DFT results

formula	system	theory	principal ⁴⁷Ti hyperfine value (smallest in size) [MHz]	principal ⁴⁷Ti hyperfine value (middle in size) [MHz]	principal ⁴⁷Ti hyperfine value (largest in size) [MHz]	core-polarization part of the isotropic ⁴⁷Ti hyperfine coupling [MHz]
anatase (titanium dioxide)	magnesium-nitrogen pair (Mg_Ti–N_O), charge 0, spin 1/2, about Cs symmetry, nucleus: Ti with 5 O at 1.77 to 2.06 Å and 1 N at 2.02 Å, 2.02 Å from the atom with the most spin	DFT-HSE06	3.02	3.07	4.20	-0.09